{"formula": "B2 NiGa", "sg": "Pm-3m, No. 221", "case": "-3% biaxial strain in the (110) plane", "xc": "DFT-LDA", "electronic DOS in a window of about ±0.2 eV centered on the Fermi energy [states/eV per atom]": 0.394, "average Fermi velocity [10⁵ m/s]": 7.653, "total energy per atom referenced to zero strain [meV atom⁻¹]": 22.84, "average of the two in-plane principal stresses (tension taken as positive) [GPa]": -11.24}